Q: What does PBEsol give for the band of the O-H stretch of OH bonded to Hf (the higher in wavenumber of 2 such; one mode per cell) at the reacting site after the step O-H* + O-Hf(OH)3* → (O)2Hf(OH)2* + H2O (earlier: HfCl4 binds at O-H and loses Cl as HCl, then H2O replaces the grafted group's Cl with OH, releasing HCl (three times)) on amorphous SiO2 with a surface OH density of 4.1 nm⁻² (in-plane cell area of 1.5 nm²) (remark: not checked against measurements; one small patch, and a learned potential made the glass; the product may have lower forms; rough, from few k-points)?
A: The in-plane infrared intensity Ix + Iy per cell is 12 km/mol.